DFT results

At the rev-vdW-DF2 level, the band of the bend of OH bonded to Hf and Si (mixed with the Si-O stretch of O bonded to Hf and Si; 2 modes per cell) at the reacting site after the step O-HfI3* + NH3 → O-HfI2(NH2)* + HI (earlier: HfI4 binds at O-H and loses I as HI) on OH-terminated α-cristobalite SiO<sub>2</sub>(101) with 4.9 single Si-OH groups per nm² (1.6 nm² per periodic cell) (remark: such values missed their lab check in r2SCAN+rVV10; the product may have lower forms) shows an intensity-weighted band center in the harmonic approximation of 1006 1/cm.